Calculated properties

GdPd3S4 [Pm-3n] was studied in r2SCAN, where its net spin moment equals 0.9 μB per atom.

Within r2SCAN, Ta2HfN2 [R-3m, #166] is found to have a net spin moment of 0.0 μB per atom.

CsC2N3 [Imm2, #44] was studied in r²SCAN+rVV10, where its net spin moment equals 0.0 μB per atom.

Bi [C2] was studied in r²SCAN+rVV10, where its net spin moment equals 0.0 μB per atom.

cubic Fe4YBaO7 was studied in r2SCAN, where its net spin moment equals 0.0 μB per atom.

Within r²SCAN+U, FeO2 [Pbca, #61] (remark: the magnetic order is undecided) is found to have a net spin moment of 0.0 μB per atom.

PdMgBr6 [Fdd2, #43] was studied in r²SCAN+rVV10, where its net spin moment equals 0.0 μB per atom.

Bi2MnLi3 [I-42d, #122] was studied in r²SCAN+rVV10, where its net spin moment equals 0.7 μB per atom.